Computed values

rhombohedral CdTl3Na3Cl8 (R-3m) by r2SCAN+rVV10 -> electron density of states mass 0.61 m_e, effective density of conduction states at 300 K 1.2e+19 per cm³, distance to the next conduction band 0.62 eV, hole mass 1.1 m_e, hole density of states mass 1.6 m_e, effective density of valence states at 300 K 5e+19 per cm³
monoclinic CaO4 (P2/m) by r2SCAN+rVV10 -> electron density of states mass 24 m_e, effective density of conduction states at 300 K 3e+21 per cm³, distance to the next conduction band of its spin 0.01 eV, hole mass 1.9 m_e, hole density of states mass 5.0 m_e, effective density of valence states at 300 K 2.8e+20 per cm³
triclinic C18H26 (P-1) by r2SCAN+rVV10 -> electron density of states mass 2.7 m_e, effective density of conduction states at 300 K 1.1e+20 per cm³, distance to the next conduction band 0.70 eV, hole mass 2.6 m_e, hole density of states mass 3.1 m_e, effective density of valence states at 300 K 1.4e+20 per cm³
6H-MnSrO3 by r2SCAN+U -> electron density of states mass 7.3 m_e, effective density of conduction states at 300 K 4.9e+20 per cm³, distance to the next conduction band of its spin 0.00 eV, hole mass 1.6 m_e, hole density of states mass 1.5 m_e, effective density of valence states at 300 K 4.7e+19 per cm³
monoclinic Cs2S2O3·H2O (C2/m) by r2SCAN meta-GGA -> electron density of states mass 5.2 m_e, effective density of conduction states at 300 K 3e+20 per cm³, distance to the next conduction band 0.32 eV, hole mass 21 m_e, hole density of states mass 17 m_e, effective density of valence states at 300 K 1.7e+21 per cm³
KFe2S3 (Cmcm) by r2SCAN meta-GGA -> electron density of states mass 13 m_e, effective density of conduction states at 300 K 1.1e+21 per cm³, distance to the next conduction band of its spin 0.00 eV, hole mass 3.7 m_e, hole density of states mass 5.5 m_e, effective density of valence states at 300 K 3.2e+20 per cm³
triclinic AlAuBr3Cl (P1) by r2SCAN+rVV10 -> electron density of states mass 0.52 m_e, effective density of conduction states at 300 K 9.3e+18 per cm³, distance to the next conduction band 1.80 eV, hole mass 1.0 m_e, hole density of states mass 2.4 m_e, effective density of valence states at 300 K 9.3e+19 per cm³
triclinic NH4Li(NH3)4PNH2S3·NH3 (P-1) by r2SCAN+rVV10 -> electron density of states mass 0.65 m_e, effective density of conduction states at 300 K 1.3e+19 per cm³, distance to the next conduction band 0.34 eV, hole mass 8.0 m_e, hole density of states mass 6.5 m_e, effective density of valence states at 300 K 4.2e+20 per cm³
RbLiNbCl6 (P-31c) by r2SCAN+rVV10 -> electron density of states mass 11 m_e, effective density of conduction states at 300 K 9.1e+20 per cm³, distance to the next conduction band of its spin 0.00 eV, distance to the conduction bottom of the other spin 0.44 eV, hole mass 20 m_e, hole density of states mass 13 m_e
cubic ZrMnSr2O6 (Fm-3m) by r2SCAN+U -> electron density of states mass 1.6 m_e, effective density of conduction states at 300 K 4.9e+19 per cm³, distance to the next conduction band of its spin 0.10 eV, hole mass 1.9 m_e, hole density of states mass 4.0 m_e, effective density of valence states at 300 K 2e+20 per cm³
orthorhombic LiBr·H2O (Cmcm) by r2SCAN meta-GGA -> electron density of states mass 0.40 m_e, effective density of conduction states at 300 K 6.3e+18 per cm³, distance to the next conduction band 1.66 eV, hole mass 1.5 m_e, hole density of states mass 3.9 m_e, effective density of valence states at 300 K 1.9e+20 per cm³
cubic ScAgFr2F6 (Fm-3m) by r2SCAN meta-GGA -> electron density of states mass 0.52 m_e, effective density of conduction states at 300 K 9.5e+18 per cm³, distance to the next conduction band 1.41 eV, hole mass 4.7 m_e, hole density of states mass 22 m_e, effective density of valence states at 300 K 2.7e+21 per cm³